Calculated properties

With r2SCAN meta-GGA, we obtain for YAu (space group Pnma, orthorhombic) an interband ε2 (0.5 eV) of 68, an interband ε2 (0.75 eV) of 44, an interband ε2 (1 eV) of 34, an interband ε2 (1.25 eV) of 26, an interband ε2 (1.5 eV) of 20 and an interband ε2 (2 eV) of 13.

With r²SCAN+rVV10, we obtain for ZnWO4 (space group C2/c) an electrons per atom (filled shells, Zn 3d) of 9.9, a band centre from the valence band top (filled shells, Zn 3d) of -4.26 eV, an electrons per atom (filled shells, W 5d) of 3.1, a band centre from the valence band top (filled shells, W 5d) of -4.27 eV, an electrons per atom (filled shells, O 2p) of 4.9 and a band centre from the valence band top (filled shells, O 2p) of -2.73 eV.

With r2SCAN meta-GGA, we obtain for La3RuPd2 (space group Cmmm, orthorhombic) a resistivity times mean free path along worst axis of 21.9 ×10⁻¹⁶ Ω m².

With r²SCAN+rVV10, we obtain for CrSe2 (space group R3m) an electrons per atom (filled shells, Cr 3d) of 5.0, a band centre from the valence band top (filled shells, Cr 3d) of -2.03 eV, an electrons per atom (filled shells, Se 4p) of 4.3 and a band centre from the valence band top (filled shells, Se 4p) of -2.84 eV.

Calculations on K4Pu3ZrS8 (space group R-3m, rhombohedral) with r²SCAN+rVV10 yield a magnetic moment of 1.0 μB per atom.

With r2SCAN meta-GGA, we obtain for Sc12HfIn3 (space group P4/mmm, tetragonal) a mean Bader charge (Sc) of 0.87 e, a mean Bader charge (Hf) of -2.74 e and a mean Bader charge (In) of -2.38 e.

With r²SCAN+rVV10, we obtain for C8H8O14P2Sn4 (space group P2_1/c, monoclinic) a distance to the next valence band of 0.00 eV.

Calculations on CsMnO2 (space group C2/c, monoclinic) with r²SCAN+U yield a computed band gap of 2.8 eV.